{"compound": "orthorhombic SnCo2Sc2Si", "space_group": "#42", "method": "PET-OMat-S (machine-learned potential)", "remark": "doubtful: the cell and its end members may not have kept one structure", "alloy formation enthalpy from the Fmmm parent compounds ScCoSn and ScCoSi [meV atom⁻¹]": 42.21}